We ran MS-B86bl on Ir5Pt (space group P4/mmm) and found that its volume per atom is 14 Å³ per atom.
When Pb$_5$Ge$_2$S$_5$Se$_2$ (space group R3m) (lattice parameters set to Pb$_5$Sn$_2$S$_5$Se$_2$ values) is calculated with LC-ωPBE+SOC, the theoretical band-gap energy is 4.4 eV.
When Ga$_3$BP$_4$ (space group R3m) (uniaxial strain ∥ [0001]: -1%) is calculated with r²SCAN, the volume per atom is 18 Å³ per atom.
We ran r2SCAN+rVV10 on delta-Al$_3$Ni$_2$ and found that its DOS near E$_F$ (about ±0.2 eV) is 0.233 states/eV per atom.
When SnSTe (space group R$\bar{3}$m) (lattice parameters set to TiSTe values) is calculated with vdW-DF-cx, the DOS near E$_F$ (about ±0.2 eV) is 0.449 states/eV per atom.
We ran r²SCAN on luzonite-type In$_{0.25}$Ga$_{0.75}$N (uniaxial strain ∥ [110]: +2%) and found that its mass density is 6.300 g/cm3, its mean distance to the closest neighbouring atom is 1.990 Å, its shortest Ga–X distance (X in the first shell) is 1.970 Å, its maximum distance from Ga to its first-shell neighbors is 1.983 Å and its average transverse strain is -0.567 %.
When Cd$_5$Mg$_3$Se$_4$Te$_4$ (space group R3m) is calculated with r²SCAN, the formation energy is -0.9 eV atom⁻¹.
We ran PET-OMat-S (machine-learned potential) on MgBeZn2S4 (space group P3m1) and found that its volume per atom is 19 Å³ per atom.
When SnB$_2$TiO$_6$ (space group R$\bar{3}$) (biaxial ε$_∥$ = +0.8%, (11$\bar{2}$0) plane) is calculated with r²SCAN, the lattice constant c is 16.20 Å, the mass density is 4.194 g/cm3, the mean distance to the closest neighbouring atom is 1.550 Å, the shortest B–X distance (X in the first shell) is 1.375 Å, the maximum distance from B to its first-shell neighbors is 1.376 Å and the out-of-plane strain ε$_⊥$ for the (11$\bar{2}$0) orientation is -0.489 %.
When AgMnInTe3 (space group P1) (+3% biaxial strain in the (100) plane) is calculated with r²SCAN, the maximum distance from Ag to its first-shell neighbors is 2.855 Å and the out-of-plane strain ε$_⊥$ for the (100) orientation is -3.562 %.
When NbVMn$_2$ (space group Cmmm) is calculated with GGA-PBEsol (remark: doubtful: it relaxed to a cell whose proportions differ from the given one's by over 8%), the theoretical band-gap energy is 0.0 eV.
When NiSn (space group P6$_3$/mmc) (uniaxial strain ∥ [0001]: -1.5%) is calculated with HSE (remark: without LO-TO splitting), the highest Γ-point phonon frequency is 277 cm⁻¹.
When CaLaCd$_2$Si$_2$ (space group Imm2) is calculated with GGA-PBEsol, the formation energy is -0.4 eV atom⁻¹.
When WRu$_2$Ni (space group P4/mmm) (uniaxial strain ∥ [001]: -1%) is calculated with optB86b-vdW, the volume per atom is 13 Å³ per atom.
We ran Stillinger-Weber (force field) on Cd7HgS8 (space group P3m1) (remark: without LO-TO splitting) and found that its highest Γ-point phonon frequency is 382 cm⁻¹.
We ran r²SCAN on MgZn$_2$S$_2$Te (space group Imm2) (uniaxial strain ∥ [100]: -1.6%) and found that its κ$_l$,avg (300 K) is 9.196 W/mK and its isotropic average of the lattice thermal conductivity tensor at 300 K in the absence of isotopic disorder is 9.563 W/mK.